Relaxed structures from a DFT study of B on Ga's site at the Ga core of the 90° Shockley partial in GaSb (F-43m)

They can include metastable forms and reference structures, such as a clean host or a free molecule. Learned potentials proposed many of the starting structures, and made any amorphous part.

The defect in the dipole's cell (BGa287Sb288, charge +2), relaxed in r2SCAN:
576
Lattice="21.2393 -21.3152 0.0118 23.7565 21.3152 -0.032 0 0 17.3492" pbc="T T T"
Sb 22.125 -18.202 0.014
Ga 24.607 -17.307 0.015
Sb 16.969 -14.633 0.01
Sb 24.485 -14.649 0.009
Ga 19.478 -13.744 0.012
Ga 26.953 -13.718 0.003
Sb 11.88 -11.092 0.021
Sb 19.438 -11.079 0.008
Sb 26.916 -11.076 -0.001
Ga 21.948 -10.202 0.004
Sb 29.425 -7.568 -0.007
Sb 21.98 -7.54 0.004
Ga 24.488 -6.655 -0.001
Ga 31.92 -6.717 0.014
Ga 9.311 -6.612 0.017
Sb 31.966 -4.064 0.014
Sb 24.609 -3.992 -0.001
Sb 9.222 -3.943 0.02
Ga 4.149 -3.102 0.019
Ga 19.654 -3.102 -0.003
Ga 27.12 -3.099 -0.009
Sb 20.009 -0.454 -0.003
Ga 1.226 0.452 0.034
Sb 8.336 3.116 0.021
Sb 22.851 3.106 -0.008
Sb 38.349 3.062 0.004
Ga 25.377 4.011 -0.01
Ga 40.845 4.021 -0.01
Ga 17.929 4.067 0.043
Sb 33.097 6.605 0.022
Sb 18.073 6.693 0.006
Sb 25.503 6.67 -0.004
Ga 13.156 7.474 0.012
Ga 28.026 7.548 -0.001
Ga 35.626 7.527 -0.006
Ga 20.557 7.565 -0.004
Sb 13.14 10.117 0.009
Sb 20.575 10.21 0.001
Sb 28.067 10.215 -0.002
Ga 15.608 11.029 0.027
Ga 23.063 11.108 -0.007
Ga 30.585 11.102 0.012
Sb 23.024 13.765 -0.01
Sb 30.561 13.775 -0.004
Ga 18.053 14.563 -0.015
Ga 25.518 14.656 -0.011
Sb 25.407 17.317 -0.018
Ga 20.4 18.179 -0.017
Sb 3.768 -0.445 0.1
Ga 8.601 0.436 0.093
Ga 33.072 3.911 0.067
Sb 15.582 13.667 0.067
Ga 34.464 -3.267 0.187
Sb 15.409 3.327 0.226
Ga 14.957 0.705 0.356
Sb 34.984 -0.686 0.696
Ga 12.681 0.707 1.345
Sb 37.624 -0.663 1.916
Sb 13.231 -3.851 2.007
Sb 12.165 3.285 2.026
Sb 30.626 -11.105 2.144
Ga 13.173 -6.542 2.096
Ga 15.858 -3.037 2.144
Sb 31.103 -0.505 2.117
Sb 23.728 -0.442 2.146
Ga 26.278 0.46 2.087
Ga 42.508 0.472 2.139
Sb 26.633 3.108 2.148
Ga 7.046 4.056 2.125
B 14.316 4.143 2.12
Ga 9.422 7.581 2.101
Sb 21.645 17.28 2.15
Ga 24.117 18.189 2.148
Sb 18.388 -18.19 2.179
Ga 20.88 -17.289 2.182
Sb 20.746 -14.635 2.177
Sb 28.188 -14.621 2.153
Ga 15.653 -13.789 2.179
Ga 23.24 -13.753 2.173
Sb 15.648 -11.099 2.171
Sb 23.195 -11.095 2.169
Ga 33.132 -10.306 2.159
Ga 10.623 -10.159 2.193
Ga 18.17 -10.2 2.179
Ga 25.685 -10.203 2.17
Sb 33.116 -7.679 2.163
Sb 10.636 -7.46 2.181
Sb 18.207 -7.524 2.184
Sb 25.711 -7.55 2.167
Ga 20.735 -6.654 2.174
Ga 28.206 -6.676 2.159
Sb 5.454 -3.967 2.196
Sb 20.864 -3.988 2.181
Sb 28.301 -4.019 2.16
Ga 38.001 -3.279 2.166
Ga 30.797 -3.165 2.185
Ga 23.39 -3.093 2.164
Ga 7.964 -3.026 2.228
Sb 16.414 -0.422 2.24
Ga 18.905 0.453 2.199
Sb 4.606 3.102 2.173
Sb 19.156 3.108 2.168
Ga 36.933 3.862 2.166
Ga 21.65 4.001 2.165
Ga 29.205 3.967 2.157
Sb 14.351 6.456 2.16
Sb 29.297 6.643 2.161
Sb 36.883 6.572 2.156
Sb 21.769 6.658 2.165
Ga 16.796 7.483 2.169
Ga 31.841 7.507 2.204
Ga 24.266 7.561 2.164
Sb 16.824 10.132 2.186
Sb 24.307 10.222 2.165
Sb 31.869 10.203 2.178
Ga 19.306 11.048 2.168
Ga 26.813 11.114 2.164
Sb 19.279 13.705 2.168
Sb 26.789 13.78 2.161
Ga 21.755 14.621 2.16
Ga 29.298 14.681 2.168
Sb 23.77 20.852 2.158
Ga 35.587 -6.824 2.273
Ga 5.079 0.456 2.252
Sb 34.286 3.008 2.29
Sb 35.557 -4.192 2.374
Sb 7.665 -0.365 2.419
Ga 33.547 0.442 2.612
Sb 12.646 -0.357 3.855
Sb 15.323 3.225 4.049
Ga 12.069 -2.961 4.22
Sb 41.223 -0.466 4.245
Ga 29.871 0.443 4.237
Ga 38.648 0.452 4.198
Ga 10.761 4.106 4.184
Sb 24.477 -14.653 4.342
Sb 16.966 -14.646 4.343
Ga 19.476 -13.754 4.343
Ga 26.958 -13.768 4.336
Sb 19.441 -11.091 4.342
Sb 26.902 -11.121 4.334
Ga 29.387 -10.257 4.317
Ga 14.391 -10.153 4.33
Ga 21.949 -10.211 4.338
Sb 21.984 -7.55 4.337
Sb 29.379 -7.624 4.326
Sb 14.409 -7.458 4.303
Ga 31.883 -6.863 4.33
Ga 24.487 -6.656 4.333
Sb 31.881 -4.244 4.329
Sb 24.607 -3.998 4.329
Ga 19.62 -3.08 4.345
Ga 27.112 -3.109 4.325
Sb 27.382 -0.453 4.298
Ga 1.244 0.46 4.329
Ga 15.116 0.521 4.326
Sb 22.866 3.106 4.331
Sb 38.318 3.097 4.32
Sb 8.272 3.226 4.292
Ga 17.861 3.999 4.28
Ga 25.393 4.006 4.322
Ga 40.842 4.009 4.307
Sb 18.041 6.644 4.335
Sb 10.654 6.73 4.259
Sb 25.518 6.671 4.327
Ga 13.156 7.509 4.287
Ga 20.53 7.533 4.329
Ga 35.627 7.511 4.335
Ga 28.041 7.561 4.325
Sb 13.136 10.15 4.31
Sb 20.561 10.184 4.332
Sb 28.09 10.236 4.327
Ga 23.048 11.092 4.331
Ga 30.613 11.145 4.337
Sb 23.012 13.75 4.329
Sb 30.622 13.835 4.329
Ga 18.052 14.584 4.343
Ga 25.505 14.641 4.326
Sb 25.385 17.3 4.319
Ga 20.406 18.195 4.313
Sb 22.131 -18.2 4.351
Ga 24.612 -17.303 4.351
Sb 11.881 -11.103 4.354
Ga 16.954 -6.6 4.351
Ga 9.389 -6.498 4.358
Sb 39.214 -4.081 4.359
Sb 17.047 -3.926 4.36
Sb 9.41 -3.786 4.357
Ga 4.118 -3.117 4.352
Sb 3.753 -0.457 4.355
Sb 19.989 -0.433 4.419
Ga 22.539 0.454 4.354
Sb 30.433 3.06 4.354
Sb 33.091 6.595 4.405
Ga 15.618 11.014 4.359
Sb 15.601 13.643 4.401
Ga 34.289 -3.295 4.54
Ga 33.055 3.898 4.464
Ga 8.78 0.65 4.686
Sb 33.799 -0.7 5.066
Ga 11.06 0.646 5.697
Sb 31.146 -0.678 6.258
Sb 37.664 -0.509 6.431
Ga 42.489 0.458 6.418
Sb 11.827 3.133 6.372
Ga 14.306 4.01 6.38
Ga 9.428 7.572 6.443
Sb 18.361 -18.201 6.513
Ga 20.86 -17.303 6.517
Sb 20.734 -14.644 6.517
Sb 28.189 -14.619 6.517
Ga 23.232 -13.765 6.514
Ga 15.701 -13.738 6.511
Sb 15.67 -11.065 6.495
Sb 23.184 -11.106 6.511
Sb 30.632 -11.108 6.482
Ga 33.134 -10.299 6.494
Ga 10.623 -10.165 6.523
Ga 18.19 -10.188 6.509
Ga 25.675 -10.22 6.501
Sb 33.117 -7.663 6.516
Sb 25.693 -7.569 6.504
Sb 10.635 -7.467 6.522
Sb 18.225 -7.523 6.503
Ga 20.749 -6.652 6.504
Ga 28.187 -6.715 6.498
Ga 13.167 -6.542 6.489
Sb 28.25 -4.07 6.501
Sb 5.43 -3.998 6.511
Sb 20.876 -3.992 6.5
Sb 13.213 -3.846 6.472
Ga 30.742 -3.281 6.477
Ga 37.96 -3.176 6.506
Ga 23.403 -3.099 6.501
Ga 7.929 -3.047 6.506
Ga 15.797 -2.962 6.528
Sb 23.75 -0.45 6.512
Ga 26.258 0.477 6.49
Sb 4.625 3.122 6.5
Sb 19.07 3.104 6.467
Sb 26.614 3.121 6.502
Ga 21.596 3.986 6.474
Ga 29.167 4.003 6.495
Ga 37.039 3.991 6.527
Ga 7.091 4.061 6.494
Sb 21.755 6.648 6.498
Sb 14.329 6.653 6.484
Sb 29.282 6.668 6.504
Sb 36.948 6.66 6.502
Ga 16.818 7.519 6.504
Ga 24.26 7.544 6.494
Ga 31.818 7.546 6.541
Sb 16.844 10.161 6.529
Sb 24.301 10.207 6.497
Sb 31.861 10.228 6.515
Ga 19.327 11.054 6.502
Ga 26.808 11.095 6.496
Sb 19.299 13.701 6.498
Sb 26.777 13.761 6.492
Ga 21.764 14.641 6.495
Ga 29.285 14.654 6.491
Sb 21.654 17.302 6.487
Ga 24.128 18.206 6.488
Sb 23.797 20.87 6.465
Ga 35.596 -6.815 6.574
Sb 35.565 -4.183 6.646
Sb 7.332 -0.431 6.621
Ga 4.854 0.458 6.558
Ga 18.657 0.462 6.564
Sb 34.518 3.061 6.635
Sb 16.043 -0.287 6.683
Ga 35.237 0.487 6.944
Sb 11.064 -0.411 8.209
Ga 30.136 0.444 8.543
Sb 14.441 -7.502 8.637
Ga 11.719 -3.004 8.553
Sb 27.548 -0.457 8.593
Sb 41.385 -0.466 8.625
Ga 38.901 0.434 8.55
Ga 22.51 0.461 8.649
Sb 30.468 3.088 8.637
Sb 15.508 3.242 8.63
Ga 10.701 4.085 8.558
Sb 10.646 6.711 8.61
Sb 22.132 -18.2 8.684
Ga 24.617 -17.307 8.679
Sb 16.97 -14.632 8.686
Sb 24.486 -14.649 8.681
Ga 19.479 -13.742 8.689
Ga 26.956 -13.723 8.673
Sb 11.88 -11.091 8.696
Sb 19.438 -11.077 8.685
Sb 26.92 -11.08 8.67
Ga 14.402 -10.183 8.667
Ga 21.949 -10.202 8.68
Ga 29.414 -10.213 8.652
Sb 29.426 -7.569 8.666
Sb 21.98 -7.539 8.681
Ga 24.489 -6.655 8.676
Ga 31.925 -6.726 8.678
Ga 9.307 -6.618 8.691
Ga 16.973 -6.618 8.666
Sb 31.969 -4.071 8.684
Sb 39.206 -4.104 8.652
Sb 9.215 -3.95 8.692
Sb 24.608 -3.992 8.676
Sb 17.088 -3.948 8.652
Ga 4.152 -3.1 8.693
Ga 19.645 -3.095 8.668
Ga 27.119 -3.099 8.667
Sb 19.994 -0.446 8.662
Ga 1.228 0.454 8.708
Sb 8.277 3.11 8.659
Sb 22.827 3.11 8.655
Sb 38.351 3.063 8.68
Ga 33.07 3.91 8.744
Ga 25.359 4.01 8.66
Ga 40.848 4.022 8.666
Ga 17.986 4.053 8.664
Sb 33.097 6.605 8.698
Sb 18.069 6.687 8.675
Sb 25.499 6.669 8.67
Ga 13.134 7.548 8.65
Ga 28.022 7.546 8.674
Ga 35.626 7.527 8.669
Ga 20.552 7.564 8.668
Sb 13.126 10.174 8.656
Sb 20.578 10.212 8.675
Sb 28.064 10.213 8.672
Ga 15.612 11.039 8.696
Ga 23.065 11.108 8.666
Ga 30.582 11.098 8.686
Sb 15.584 13.676 8.738
Sb 23.026 13.767 8.664
Sb 30.558 13.771 8.67
Ga 18.056 14.57 8.658
Ga 25.52 14.657 8.663
Sb 25.409 17.319 8.656
Ga 20.402 18.182 8.657
Sb 3.769 -0.442 8.774
Ga 8.598 0.433 8.76
Ga 34.465 -3.268 8.86
Ga 14.945 0.685 8.988
Sb 34.984 -0.687 9.369
Ga 12.661 0.662 10.013
Sb 37.624 -0.662 10.591
Sb 13.226 -3.852 10.681
Sb 11.88 3.15 10.701
Sb 28.187 -14.621 10.827
Ga 23.244 -13.755 10.848
Sb 15.647 -11.095 10.846
Sb 23.199 -11.097 10.844
Sb 30.626 -11.102 10.818
Ga 33.128 -10.295 10.833
Ga 25.691 -10.207 10.844
Sb 33.114 -7.67 10.838
Sb 25.715 -7.553 10.842
Ga 28.21 -6.677 10.833
Ga 20.732 -6.647 10.848
Ga 13.171 -6.543 10.771
Sb 28.302 -4.021 10.835
Ga 38.002 -3.277 10.841
Ga 23.384 -3.088 10.838
Ga 15.851 -3.028 10.815
Sb 31.106 -0.513 10.792
Sb 23.717 -0.436 10.818
Ga 26.27 0.461 10.761
Ga 42.512 0.474 10.814
Sb 4.602 3.104 10.847
Sb 19.137 3.106 10.841
Sb 26.615 3.109 10.823
Ga 36.934 3.862 10.841
Ga 21.634 4.001 10.838
Ga 29.193 3.966 10.832
Ga 7.043 4.056 10.798
Ga 14.295 4.139 10.805
Sb 29.294 6.642 10.836
Sb 36.884 6.573 10.83
Sb 14.355 6.749 10.842
Sb 21.763 6.658 10.839
Ga 9.419 7.585 10.774
Ga 16.852 7.556 10.846
Ga 24.262 7.561 10.839
Sb 24.307 10.223 10.839
Ga 19.335 11.084 10.843
Ga 26.813 11.115 10.839
Sb 19.292 13.733 10.842
Sb 26.79 13.781 10.835
Ga 21.768 14.636 10.834
Ga 29.299 14.683 10.842
Sb 21.652 17.292 10.824
Ga 24.124 18.197 10.823
Sb 23.775 20.858 10.834
Sb 18.396 -18.188 10.853
Ga 20.892 -17.289 10.858
Sb 20.749 -14.635 10.852
Ga 15.654 -13.786 10.854
Ga 10.621 -10.159 10.868
Ga 18.167 -10.189 10.853
Sb 10.634 -7.46 10.855
Sb 18.201 -7.51 10.856
Ga 35.589 -6.822 10.947
Sb 5.456 -3.964 10.871
Sb 20.855 -3.981 10.854
Ga 30.802 -3.175 10.86
Ga 7.968 -3.022 10.904
Sb 16.399 -0.409 10.907
Ga 5.083 0.459 10.926
Ga 18.895 0.452 10.87
Ga 31.839 7.505 10.879
Sb 16.856 10.19 10.862
Sb 31.868 10.202 10.853
Sb 35.558 -4.191 11.049
Sb 34.287 3.007 10.965
Sb 7.671 -0.359 11.094
Ga 33.547 0.44 11.286
Sb 12.669 -0.371 12.55
Ga 12.073 -2.968 12.903
Sb 41.224 -0.464 12.919
Ga 29.87 0.44 12.908
Ga 38.649 0.452 12.873
Ga 10.686 4.104 12.9
Sb 10.655 6.733 12.929
Sb 22.14 -18.197 13.031
Ga 24.625 -17.303 13.038
Sb 24.479 -14.653 13.02
Sb 16.967 -14.645 13.017
Ga 19.477 -13.752 13.017
Ga 26.961 -13.772 13.014
Sb 11.881 -11.102 13.029
Sb 19.441 -11.088 13.012
Sb 26.907 -11.124 13.011
Ga 29.39 -10.257 12.994
Ga 21.95 -10.21 13.011
Ga 14.39 -10.15 13.005
Sb 29.381 -7.624 13.003
Sb 14.408 -7.453 12.98
Sb 21.984 -7.548 13.008
Ga 31.887 -6.871 13.016
Ga 24.487 -6.656 13.005
Ga 16.95 -6.587 13.028
Ga 9.389 -6.498 13.033
Sb 31.883 -4.251 13.009
Sb 39.216 -4.075 13.035
Sb 24.605 -3.997 13
Sb 17.036 -3.908 13.043
Sb 9.412 -3.785 13.036
Ga 4.121 -3.114 13.028
Ga 19.613 -3.074 13.022
Ga 27.111 -3.109 12.998
Sb 3.759 -0.453 13.032
Sb 27.379 -0.454 12.97
Ga 1.249 0.463 13.006
Ga 22.531 0.458 13.029
Sb 15.428 3.116 12.994
Sb 22.839 3.111 13.017
Sb 30.43 3.058 13.025
Sb 38.321 3.098 12.993
Sb 8.215 3.224 13.002
Ga 17.916 3.985 13.007
Ga 25.374 4.006 13
Ga 40.845 4.01 12.981
Sb 18.037 6.639 13.015
Sb 25.514 6.671 13.001
Ga 20.526 7.531 13.006
Ga 35.627 7.511 13.009
Ga 13.133 7.589 13.008
Ga 28.038 7.56 13
Sb 13.121 10.21 13.015
Sb 20.564 10.185 13.007
Sb 28.089 10.236 13.002
Ga 15.623 11.025 13.04
Ga 23.051 11.092 13.008
Ga 30.612 11.145 13.012
Sb 23.015 13.752 13.004
Sb 30.622 13.835 13.004
Ga 18.055 14.591 13.02
Ga 25.507 14.643 13.001
Sb 25.388 17.303 12.994
Ga 20.409 18.199 12.988
Sb 19.981 -0.427 13.094
Ga 15.152 0.447 13.065
Ga 33.053 3.898 13.137
Sb 33.091 6.595 13.079
Sb 15.603 13.653 13.079
Ga 34.289 -3.296 13.217
Ga 8.79 0.657 13.363
Sb 33.798 -0.702 13.741
Ga 11.073 0.651 14.378
Sb 31.145 -0.679 14.932
Sb 37.663 -0.509 15.106
Ga 42.489 0.458 15.093
Sb 11.831 3.142 15.051
Ga 9.427 7.574 15.115
Sb 23.797 20.871 15.139
Sb 18.362 -18.201 15.188
Ga 20.861 -17.303 15.193
Sb 20.734 -14.644 15.191
Sb 28.189 -14.617 15.201
Ga 23.232 -13.765 15.19
Ga 15.7 -13.738 15.185
Sb 15.671 -11.065 15.169
Sb 23.184 -11.106 15.184
Sb 30.631 -11.107 15.163
Ga 33.133 -10.297 15.217
Ga 10.624 -10.164 15.198
Ga 18.19 -10.188 15.18
Ga 25.675 -10.22 15.175
Sb 33.116 -7.662 15.213
Sb 25.693 -7.569 15.177
Sb 10.636 -7.466 15.198
Sb 18.225 -7.523 15.174
Ga 20.749 -6.652 15.177
Ga 28.187 -6.715 15.173
Ga 13.168 -6.54 15.17
Sb 28.25 -4.07 15.174
Sb 5.432 -3.996 15.187
Sb 20.876 -3.992 15.172
Sb 13.213 -3.843 15.162
Ga 30.741 -3.281 15.153
Ga 37.96 -3.176 15.183
Ga 23.403 -3.098 15.173
Ga 7.931 -3.044 15.186
Ga 15.801 -2.974 15.242
Sb 23.749 -0.449 15.183
Ga 4.861 0.457 15.237
Ga 26.257 0.477 15.162
Sb 4.629 3.122 15.199
Sb 19.067 3.105 15.212
Sb 26.614 3.121 15.172
Ga 14.313 4.004 15.223
Ga 21.594 3.987 15.188
Ga 29.166 4.003 15.165
Ga 37.039 3.99 15.199
Ga 7.095 4.064 15.222
Sb 14.332 6.65 15.159
Sb 21.756 6.648 15.176
Sb 29.282 6.668 15.177
Sb 36.948 6.659 15.176
Ga 16.819 7.52 15.185
Ga 24.26 7.544 15.17
Ga 31.818 7.546 15.215
Sb 16.844 10.161 15.206
Sb 24.302 10.208 15.174
Sb 31.861 10.228 15.189
Ga 19.327 11.054 15.176
Ga 26.809 11.096 15.172
Sb 19.3 13.701 15.174
Sb 26.779 13.762 15.168
Ga 21.765 14.641 15.17
Ga 29.286 14.655 15.167
Sb 21.655 17.302 15.162
Ga 24.129 18.206 15.162
Ga 35.596 -6.815 15.255
Sb 35.565 -4.183 15.323
Sb 7.341 -0.427 15.298
Ga 18.672 0.461 15.256
Sb 34.518 3.06 15.307
Sb 16.069 -0.303 15.42
Ga 35.236 0.486 15.619
Sb 11.076 -0.378 16.903
Ga 11.722 -2.98 17.239
Ga 30.136 0.447 17.215
Ga 38.9 0.434 17.225
Ga 14.402 -10.186 17.342
Ga 29.41 -10.214 17.331
Sb 14.442 -7.506 17.314
Ga 16.978 -6.635 17.346
Sb 39.204 -4.109 17.328
Sb 17.102 -3.971 17.343
Sb 27.549 -0.457 17.265
Sb 41.383 -0.469 17.299
Ga 22.522 0.457 17.328
Sb 30.47 3.09 17.307
Ga 10.772 4.093 17.272
Sb 10.645 6.715 17.281
